First-principles data

Crystal & Space group & System & Theory & Remark & Fault energy per unit area [mJ/m²] \\
\hline
silicon carbide & P6_3mc, #186 & stacking fault denoted (4,3) in Zhdanov's notation, lying in the (0001) plane, 6H polytype, Zhdanov numbers counted towards the Si face & LDA on r²SCAN geometries & not checked against measurements & 4.0 \\
gallium phosphide & F-43m, #216 & coherent twin interface on the (111) plane, a rotation twin & r²SCAN with an RPA correction & not checked against measurements & 19.6 \\
CdTe & F-43m & antiphase boundary on (110), after sliding sideways from the ideal structure, under 2% compressive biaxial strain in the plane & r²SCAN & not checked against measurements & 1021 \\